Computed values

With r²SCAN, we obtain for Al5ZrSc4 (space group P4/mmm, No. 123) a compression modulus of 86 GPa. Calculations on Al4Zn2Ca3 (space group C2/m, No. 12) with r²SCAN yield a compression modulus of 52 GPa. With r²SCAN, we obtain for CeZnPN (space group R-3m) a compression modulus of 105 GPa. Calculations on Ag2Ti3 (space group I4/mmm, No. 139) with r²SCAN yield a compression modulus of 118 GPa. With r²SCAN, we obtain for BiPdAs2 (space group C2/m, No. 12) a compression modulus of 77 GPa. With r²SCAN, we obtain for Al3ScYSi2 (space group Cm, No. 8) a compression modulus of 96 GPa. With r²SCAN, we obtain for AlCo2Y5 (space group I4/mcm, No. 140) a compression modulus of 57 GPa. With r²SCAN, we obtain for YKHP3O10 (space group P-1, No. 2) a compression modulus of 45 GPa.